First-principles data

Within RPBE on r2SCAN geometries, one impact of a neutral 5 eV O atom on rearranged form of bare β-Si3N4(0001) (incident along the normal, aimed at a point 0.1 Å from the highest Si atom, on a line that passes 0.10 Å from Si 0.6 Å below the top and 1.66 Å from N at the top, slab at 0 K) (remark: not checked against measurements; one trajectory, not a mean) is found to have a residual energy change of the relaxed slab with the O and everything it emitted, at rest, versus the pristine slab and the isolated projectile of -3.34 eV.

One impact of a neutral 35 eV Ar atom on Mo(110) surface with θ_O = 0.5 ML in threefold hollow sites and (2×1) order (polar angle 0°, aim 0.1 Å from highest Mo, trajectory clearing an O at 1.1 Å above the top by 1.77 Å and an O at 1.1 Å above the top by 1.78 Å, T_slab = 0 K) was studied in PBEsol on r2SCAN geometries (remark: not checked against measurements; one trajectory, not a mean), where its permanent energy change of the relaxed substrate and any sputtered or scattered species at rest, referenced to the unbombarded substrate and free projectile equals 0.35 eV.

One impact of a neutral 25 eV Kr atom on initially bare Si(100), with buckled dimers (p(2×2)), after adding 10.2 Cl per nm² (incident along the normal, on a line that passes 1.55 Å from Cl 0.7 Å below the top and 1.81 Å from Cl 1.9 Å below the top, slab at 0 K) was studied in DFT-r2SCAN (remark: not checked against measurements; one trajectory, not a mean), where its permanent energy change of the relaxed substrate and any sputtered or scattered species at rest, referenced to the unbombarded substrate and free projectile equals 3.05 eV.

Within r2SCAN+rVV10 on r2SCAN geometries, one impact of a neutral 25 eV Xe atom on non-crystalline SiO2 with F, in reconstructed form (at normal incidence onto a 0 K slab, aimed 0.1 Å from the highest Si, flight line 0.89 Å from F (height 0.8 Å above the top) and 0.10 Å from Si (depth 0.4 Å below the top)) (remark: not checked against measurements; one trajectory, not a mean; a learned potential made the glass) is found to have a permanent energy change of the relaxed substrate and any sputtered or scattered species at rest, referenced to the unbombarded substrate and free projectile of 5.26 eV.